We ran PBEsol on HSE06 geometries on Hg on Ge's site in rutile GeO2 in P42/mnm (charge -1, spin 1/2, about D2h symmetry, nucleus: Hg with 6 O at 2.09 to 2.15 Å, part of the defect and with the most spin) (remark: the isotropic part lacks core polarization) and found that its isotropic ¹⁹⁹Hg hyperfine coupling a is -599 MHz and its axial ¹⁹⁹Hg hyperfine coupling b (A∥ = a + 2b) is -171 MHz.